- V_O defect in the vicinity of the interface between Al₂O₃ and the As-terminated (001) surface of In₀.₅Ga₀.₅As, 5.2 Å into the amorphous Al2O3 from interface 1, the upper As-terminated (001) face of In0.5Ga0.5As against Al2O3, at a site bonded to 3 Al: r2SCAN (remark: one site in one model; shallow levels aren't counted) charge state with the lowest formation energy at every Fermi level in the In₀.₅Ga₀.₅As gap 0.00 e